DFT results

[rev-vdW-DF2] 2H-TaSe2 in P63/mmc, shear strain of +2.25% between the [1-100] and [0001] directions (remark: without LO-TO splitting): top optical phonon = 259 cm⁻¹